* YGaBr6 (Fm-3m): AM05 Poisson's ratio (Hill average) 0.279, longitudinal speed of sound in a polycrystal 3.949 km/s, transverse speed of sound in a polycrystal 2.186 km/s, elastic Debye temperature 216.6 K
* Ba2NaO6I (Fm-3m): BEEF-vdW Poisson's ratio (Hill average) 0.238, longitudinal speed of sound in a polycrystal 4.930 km/s, transverse speed of sound in a polycrystal 2.890 km/s, elastic Debye temperature 385.6 K
* AgCu7 (Fm-3m): DFT (PBEsol) Poisson's ratio (Hill average) 0.332, longitudinal speed of sound in a polycrystal 4.985 km/s, transverse speed of sound in a polycrystal 2.501 km/s, elastic Debye temperature 363.8 K
* ZrRuFeSi (F-43m): optPBE-vdW Poisson's ratio (Hill average) 0.305, longitudinal speed of sound in a polycrystal 6.341 km/s, transverse speed of sound in a polycrystal 3.360 km/s, elastic Debye temperature 461.1 K
* Ga2ZnW (I-4m2): BEEF-vdW Poisson's ratio (Hill average) 0.240, longitudinal speed of sound in a polycrystal 4.950 km/s, transverse speed of sound in a polycrystal 2.895 km/s, elastic Debye temperature 386.0 K
* VCu3 (P63/mmc): HSE06 hybrid DFT (remark: not the ground state) Poisson's ratio (Hill average) 0.334, longitudinal speed of sound in a polycrystal 4.748 km/s, transverse speed of sound in a polycrystal 2.373 km/s, elastic Debye temperature 335.2 K
* cubic perovskite NiTlF3: r2SCAN meta-GGA (remark: not the ground state) Poisson's ratio (Hill average) 0.308, longitudinal speed of sound in a polycrystal 4.317 km/s, transverse speed of sound in a polycrystal 2.272 km/s, elastic Debye temperature 316.3 K
* CuPd7 (Fm-3m): r2SCAN meta-GGA Poisson's ratio (Hill average) 0.380, longitudinal speed of sound in a polycrystal 4.616 km/s, transverse speed of sound in a polycrystal 2.028 km/s, elastic Debye temperature 278.9 K